Simulation summary

r2SCAN+rVV10 predicts that MoSSe monolayer (Se side down) contacted by Ga (010) has a vacuum level (VL) shift due to the added sheet of 0.785 eV.
r2SCAN+rVV10 with HSE06 band edges gives the Bi2Se3O10 (110)/SnSb2Te4 (0001) heterojunction (remark: this method missed its lab check) a CBM of the film relative to the substrate of 1.45 eV.
r2SCAN with HSE06 band edges gives a v_Nb center in double perovskite NbInBa2O6 (at the chemical potential limit most favorable to the defect) (remark: further charges may be stable) a defect formation energy ΔH_D,q (q = +3, E_F = E_V) of 1.89 eV, a defect formation energy ΔH_D,q (q = +2, E_F = E_V) of 3.29 eV, a defect formation energy ΔH_D,q (q = +1, E_F = E_V) of 5.11 eV, a defect formation energy ΔH_D,q (q = 0, E_F = E_V) of 6.40 eV and a defect formation energy ΔH_D,q (q = -1, E_F = E_V) of 8.18 eV.
r2SCAN with HSE06 band edges gives a S_N center in spinel Sn3N4 (in equilibrium with the host's decomposition products) (remark: further charges may be stable) a defect formation energy ΔH_D,q (q = +1, E_F = E_V) of -0.20 eV.
r2SCAN with spin–orbit coupling gives hole-type charge carriers in MoGe2 (Pnma) (remark: The undoped crystal's own electrons and holes change the coefficient by 10 μV/K or more up to 10²¹ per cm³ at 300 K, up to 10²¹ at 600 K and up to 10²¹ at 900 K, and the second set's often at heavier doping and lower temperature too. Those values, of which some even have their sign reversed, hang on the overlap, and on giving electrons and holes the same relaxation time) a 900 K Seebeck coefficient when doped to 1e+20 carriers per cubic centimeter of -1 μV K⁻¹.
G0W0 from HSE06 gives γ-CuI (F-43m) (on the r2SCAN+rVV10 structure) a calculated band-gap energy of 3.39 eV. Experiment gives it a band gap of 3.1 eV (γ, direct).
r²SCAN gives AlZnY3 (Cmcm) an EFG tensor eigenvalue V_zz for Zn of -0.41 ×10²¹ V/m², a Zn quadrupolar asymmetry parameter η_Q of 0.12, a size of the Zn NMR quadrupolar coupling C_Q of 1.21 MHz, a max. NQR freq. (Zn) of 0.362 MHz and an Al quadrupolar asymmetry parameter η_Q of 0.28.
r2SCAN+U predicts that Sr2AlMoO6 (I4/mmm) has an rms displacement of Sr along c at 298 K of 0.079 angstrom, an rms vibrational amplitude of strontium in a direction perpendicular to c at 298 K of 0.076 angstrom, an rms displacement of Al along c at 298 K of 0.057 angstrom, an rms vibrational amplitude of aluminum in a direction perpendicular to c at 298 K of 0.058 angstrom, an rms displacement of Mo along c at 298 K of 0.050 angstrom and an rms vibrational amplitude of molybdenum in a direction perpendicular to c at 298 K of 0.051 angstrom.